Simulation summary

Experimentally, Ti (phase not stated) has a mean surface energy of 1.69 J/m² (at melting point).
Q: What does GGA-PBEsol give for the (110) surface of face-centered cubic Ti (7.2-Å-thick slab)?
A: The surface energy γ is 2.1 J/m².

Task: estimate the LDA result for the (10-10) surface of AlN (8.1-Å-thick slab) (remark: doubtful: it includes the strain energy of another functional's geometry).
Answer: surface energy γ 2.4 J/m²

Q: What does GGA-PBEsol give for the (11-20) surface of MgBi [P-6m2] (5.5-Å-thick slab)?
A: The surface energy γ is 0.5 J/m².

Task: estimate the GGA-PBEsol result for the (010) surface of CdZnO2 [Cm] (6.8-Å-thick slab).
Answer: surface energy γ 0.9 J/m²

Task: estimate the MACE-MPA-0 (machine-learned potential) result for the (010) surface of ZrNbZn2 [Amm2] (6.3-Å-thick slab).
Answer: surface energy γ 1.5 J/m²

Q: What does PW91 give for the (11-20) surface of Cd2SSe [R-3m] (8.0 Å film)?
A: The surface energy γ is 0.5 J/m².

Task: estimate the CHGNet 0.3.0 (machine-learned potential) result for the (100) surface of TaNbO5 [Pmn21] (5.8-Å-thick slab).
Answer: surface energy γ 0.5 J/m²

Q: What does GGA-PBE give for the (001) surface of CoAl2 [I4/mmm] (12.4 Å film)?
A: The surface energy γ is 1.7 J/m².